a free-standing (011) film of 8 cation layers cut from monoclinic (P21/c) HfO2, with 1 HCl taken up on each face per 37 Å² cell
functional: r²SCAN+rVV10
remark: not checked against measurements
avg. bond length (cation layer no. 1 from the surface, top/bottom avg.): 2.128 Å
avg. bond length (cation layer no. 2 from the surface, top/bottom avg.): 2.124 Å
avg. bond length (cation layer no. 3 from the surface, top/bottom avg.): 2.122 Å
avg. bond length (cation layer no. 4 from the surface, top/bottom avg.): 2.123 Å